Calculated properties

greenockite (cadmium sulphide), substitutional rhodium impurity at the cadmium site
functional: DD-RSH-CAM
closest rhodium–sulfur distance, charge state +2: 2.24 Å
rhodium displacement from the lattice site in the +2 charge state: 0.09 Å
closest rhodium–sulfur distance, charge state +1: 2.31 Å
rhodium displacement from the lattice site in the +1 charge state: 0.03 Å
closest rhodium–sulfur distance, charge state 0: 2.44 Å
rhodium displacement from the lattice site in the 0 charge state: 0.01 Å